First-principles data

HSE06 run on AlZnAsSe in R3m, #160 finished: formation energy from the elements = -0.7 eV atom⁻¹